{"compound": "Al2PtRu", "space_group": "Fmm2, no. 42", "method": "mBEEF", "remark": "doubtful: it includes the strain energy of another functional's geometry", "energy relative to the P4/mmm ordering with 67% unlike pairs [meV/atom]": 32.98}